Calculated properties

pristine W(110), surface W atom (bonded to 10 W, and to 2 C and Ru of the adsorbate; level with the adsorbate-free surface's top heavy atom) beside intact adsorbed (2,4-dimethylpentadienyl)(ethylcyclopentadienyl)ruthenium, coverage 0.88 per nm² by RPBE ΔSCF on r²SCAN+rVV10 geometries (remark: its lab check passed, but had no case like this; partly dissociated, with a bond stretched by over 18%) → W 4f7/2 binding energy (referenced to the Fermi level, calibrated to one measured line) 31.28 eV, W 4f7/2 BE shift from the substrate signal -0.11 eV